First-principles data

HSEsol run on SnGeBi4Te8 (P2/m), sheet, 2 layers finished: effective mass of electrons = 0.10 m0
DFT-r2SCAN run on ordered Hg0.5Zn0.5S (Pmn21, orthorhombic) finished: effective mass of electrons = 0.11 m0